First-principles data

RuS2(001) slab (Pnnm), 9.0 Å thick film / r²SCAN / specific surface energy: 1.59 J m-2